DFT results

Crystal & Symmetry & System & Method & Bader charge of the Ru atom in charge state +1 [e] & Bader charge of the Ru atom in charge state 0 [e] & Bader charge of the Ru atom in charge state -1 [e] \\
\hline
AlAs8Ga7 & F-43m & Ru_Ga, chemically ordered alloy, 4a site, 4 As neighbors, mean bond length 2.46 Å & r2SCAN & 0.13 & 0.10 & 0.01 \\